Calculated properties

| Formula | Symmetry | Functional | Energy of mixing from In5GaAs2Sb4 and In5GaP2Sb4 in the Cm structure [meV/atom] |
|---|---|---|---|
| In5GaAsPSb4 | Cm | r2SCAN+D3(BJ) | 0.007 |